First-principles data

## CsAg4Se3 [P4/mmm]
r2SCAN meta-GGA results
mean density of states in a window of roughly ±0.4 eV centred on E_F: 0.425 states/eV per atom

## Pd3PtGeSi3 [Pm, No. 6]
r2SCAN meta-GGA results
remark: doubtful: the average over energy may be far from the value at the Fermi level itself, and can even change the other way
mean density of states in a window of roughly ±0.4 eV centred on E_F: 0.261 states/eV per atom

## ZrSc3InGa [P3m1, No. 156]
GGA-PBEsol results
mean density of states in a window of roughly ±0.4 eV centred on E_F: 1.092 states/eV per atom

## Mo3VS7Se [Cm], neutral S vacancy (site 4 of 7), 24-atom cell
r2SCAN+rVV10 results
mean density of states in a window of roughly ±0.4 eV centred on E_F: 0.310 states/eV per atom

## Mg3Al4 [C2/m, No. 12], Al-site Zn (next to 6 Al and 6 Mg), doped with 3.12% zinc
r2SCAN meta-GGA results
remark: doubtful: the cells may differ in a second way, such as a distortion that only some of them made, so their differences needn't come from the stated change
mean density of states in a window of roughly ±0.4 eV centred on E_F: 0.377 states/eV per atom

## Ti2AuCu [P4mm, No. 99]
GGA-PBEsol results
mean density of states in a window of roughly ±0.4 eV centred on E_F: 0.588 states/eV per atom

## Ta2VC3 [C2/m, No. 12], Ta-site Ti, 1 of 10 replaced
DFT-LDA results
mean density of states in a window of roughly ±0.4 eV centred on E_F: 0.415 states/eV per atom

## Na2CdPb [F-43m, No. 216], Cd-site Ga, 1 of 8 replaced
GGA-PBEsol results
mean density of states in a window of roughly ±0.4 eV centred on E_F: 0.256 states/eV per atom

## BaFe2Al9 [P6/mmm, No. 191]
GGA-PBEsol results
remark: doubtful
mean density of states in a window of roughly ±0.4 eV centred on E_F: 0.533 states/eV per atom

## Zr2TaNb5N5 [Pmm2], neutral Zr vacancy (5-fold site), 26-atom cell
r2SCAN meta-GGA results
mean density of states in a window of roughly ±0.4 eV centred on E_F: 0.519 states/eV per atom

## LaTh3Zn2 [Fmm2, No. 42], neutral La vacancy, cell size N_atoms = 24
r2SCAN+D3(BJ) results
mean density of states in a window of roughly ±0.4 eV centred on E_F: 1.103 states/eV per atom

## HfTi2N3 [I4/mmm, No. 139], neutral Ti vacancy, cell size N_atoms = 30
r2SCAN meta-GGA results
mean density of states in a window of roughly ±0.4 eV centred on E_F: 0.272 states/eV per atom

## Ti3CN2 [P-3m1], neutral C-on-N antisite, 24-atom cell
AM05 results
mean density of states in a window of roughly ±0.4 eV centred on E_F: 0.338 states/eV per atom

## FeCoPtNi [Pmmm, No. 47], Ni-site Pd, doped with 25% palladium
DFT-LDA results
mean density of states in a window of roughly ±0.4 eV centred on E_F: 0.898 states/eV per atom
spin polarisation near the Fermi level: -40.34 %
cell spin magnetic moment: 21.75 μ_B
highest spin moment of any atom: 2.883 μ_B

## Mn2CuAuIn8 [P422]
GGA-PBE results
remark: not the ground state
mean density of states in a window of roughly ±0.4 eV centred on E_F: 0.609 states/eV per atom
spin polarisation near the Fermi level: -27.50 %
highest spin moment of any atom: 3.337 μ_B
excess enthalpy over a mechanical mixture of I422 MnCuIn4 and I422 MnAuIn4: -0.324 meV per atom

## ordered Hf0.5Zr0.5N [P4/mmm, No. 123], Zr-site W, 1 of 8 replaced
GGA-PBE results
remark: doubtful
mean density of states in a window of roughly ±0.4 eV centred on E_F: 0.321 states/eV per atom

## TaVN [P4/nmm], neutral Ta vacancy, 24-atom cell
DFT-LDA results
mean density of states in a window of roughly ±0.4 eV centred on E_F: 0.562 states/eV per atom

## NbMoS2Se2 [P-6m2], neutral Mo vacancy, 24-atom cell
DFT-LDA results
mean density of states in a window of roughly ±0.4 eV centred on E_F: 0.703 states/eV per atom

## ordered TiSi0.5Ge0.5 [P2/m, No. 10], neutral Ti vacancy, cell size N_atoms = 24
GGA-PBEsol results
mean density of states in a window of roughly ±0.4 eV centred on E_F: 0.697 states/eV per atom

## ordered In0.5Ga0.5 [Pm-3m, No. 221], Ga-site Zn, 1 of 16 replaced
DFT-LDA results
remark: doubtful
mean density of states in a window of roughly ±0.4 eV centred on E_F: 0.448 states/eV per atom

## CeNi2Ge2 [I4/mmm]
DFT-LDA results
mean density of states in a window of roughly ±0.4 eV centred on E_F: 1.917 states/eV per atom

## Sn2GeTe6, nanosheet
DFT-LDA results
mean density of states in a window of roughly ±0.4 eV centred on E_F: 0.534 states/eV per atom

## MgAu2Al [P6_3/mmc, No. 194], Al-site Ga, 1 of 8 replaced
r2SCAN meta-GGA results
mean density of states in a window of roughly ±0.4 eV centred on E_F: 0.204 states/eV per atom

## HfNbSeSTe2, Se-site Cl in a sheet, 1 of 6 replaced
r2SCAN meta-GGA results
mean density of states in a window of roughly ±0.4 eV centred on E_F: 0.348 states/eV per atom